Simulation summary

β-Ga2Se3 (Cc), Ga-on-Se antisite defect, Wyckoff site 4a, x = 0.13, y = 0.41, z = 0.36 by r2SCAN with HSE06 band edges (remark: further charges may be stable) → number of unpaired electrons (q = +3) 0.00, number of unpaired electrons (q = +1) 0.00, number of unpaired electrons (q = 0) 1, number of unpaired electrons (q = -1) 0.00
CaAs2O6 (P-31m), N on O's site by r2SCAN with HSE06 band edges → number of unpaired electrons (q = +1) 2, number of unpaired electrons (q = 0) 1, number of unpaired electrons (q = -1) 0.00
SnBe2GeAs4 (I-4), Sb-on-Ge substitution by r2SCAN with HSE06 band edges → number of unpaired electrons (q = +1) 0.00, number of unpaired electrons (q = 0) 1
Hf2MgO5 (Cmcm), Mg vacancy defect by r2SCAN with HSE06 band edges → number of unpaired electrons (q = +3) 1, number of unpaired electrons (q = +2) 0.00, number of unpaired electrons (q = +1) 1, number of unpaired electrons (q = 0) 0.00, number of unpaired electrons (q = -1) 1, number of unpaired electrons (q = -2) 0.00